1. CoNiCuAl$_{3}$ (Cmcm): SevenNet-0 (machine-learned potential) (remark: doubtful: it relaxed to a cell whose proportions differ from the given one's by over 8%) volume 12 Å³/atom